DFT results

GGA-PBEsol predicts that Sb_3 on unpassivated Ge(100) p(2×2) (buckled-dimer reconstruction) (most stable configuration found, no reaction with the surface) (remark: the same calculation in r2SCAN+rVV10 missed its lab check) has a per-atom atomisation energy of the adsorbed cluster into gas-phase atoms, leaving the clean slab of 3.24 eV.